formula & system & theory & remark & calculated mean energy of the Bi p level in the gap (above the valence band edge) [eV] & calculated bottom of the Bi p level in the gap (above the valence band edge) [eV] & calculated top of the Bi p level in the gap (above the valence band edge) [eV] & occupied fraction of the Bi p-like level inside the energy gap [%] & share on Bi of the Bi p level in the gap [%] \\
\hline
4H-SiC (P63mc) with Bi on 2.08% of the C sites (1.0×10²¹ cm⁻³) & periodic array of neutral dopants, site beside 4 Si (hexagonal), at the undoped r2SCAN lattice, site symmetry 3m, no spin-orbit coupling & LAK on r2SCAN geometries & not checked against measurements; another form is close in energy, and other methods may prefer it; its carriers are neither clearly free nor bound; the valence band edge is ill-defined & 0.27 & 0.04 & 0.47 & 100 & 28 \\